First-principles data

Crystal & Symmetry & Functional & Result \\
\hline
monoclinic Ba₂Rh₂In₃ & C2/m, #12 & r2SCAN meta-GGA & unscreened Drude plasma energy 2.87 eV; lowest principal unscreened plasma frequency 2.26 eV; lowest plasmon energy 10.37 eV; total solar absorptance of an opaque surface 45 %; VLT (10 nm film) 30 %; bandwidth of hyperbolic dispersion 0.00 eV \\
tetragonal K₂ZnCl₂F₂ & I4/mmm, #139 & r2SCAN meta-GGA & mean atoms-in-molecules (AIM) basin volume for K 18.5 Å³; mean atoms-in-molecules (AIM) basin volume for Zn 9.4 Å³; mean atoms-in-molecules (AIM) basin volume for Cl 31.4 Å³; mean atoms-in-molecules (AIM) basin volume for F 13.8 Å³ \\
monoclinic C₉H₆CrO₃ & P2₁/m, #11 & r²SCAN+rVV10 & mean atoms-in-molecules (AIM) charge on Cr 1.18 e; mean atoms-in-molecules (AIM) charge on H 0.11 e; mean atoms-in-molecules (AIM) charge on C 0.21 e; mean atoms-in-molecules (AIM) charge on O -1.23 e \\
monoclinic ordered Cs₁.₅Na₀.₅InBr₃ & C2/m, #12 & r²SCAN+rVV10 & 5p orbital population per Cs atom (occupied states) 6.0; barycentre of the filled part of the Cs 5p band referenced to the valence band edge Ev -7.90 eV; 5s orbital population per In atom (occupied states) 1.9; barycentre of the filled part of the In 5s band referenced to the valence band edge Ev -2.34 eV; 5p orbital population per In atom (occupied states) 0.8; 4p orbital population per Br atom (occupied states) 5.6 \\
triclinic C₁₆H₁₂Cl₂O₂S & P1̄, #2 & HSE06 hybrid DFT & theoretical bandgap 3.48 eV \\
Gd3In5 & Cmcm & r2SCAN meta-GGA & D(EF) 0.53 per eV per atom \\
hexagonal ordered W₀.₇₅Mo₀.₂₅S₂ & P6̄m2, #187 & r²SCAN+rVV10 & 5d orbital population per W atom (occupied states) 4.9; 4d orbital population per Mo atom (occupied states) 5.1; barycentre of the filled part of the Mo 4d band referenced to the valence band edge Ev -3.83 eV; 3p orbital population per S atom (occupied states) 4.3; barycentre of the filled part of the S 3p band referenced to the valence band edge Ev -4.17 eV \\
cubic LuScNi₄ & F4̄3m, #216 & r2SCAN meta-GGA & plasma energy 3.32 eV; rms electron group velocity at EF 3.12 ×10⁵ m/s; ρλ 15.3 ×10⁻¹⁶ Ω m² \\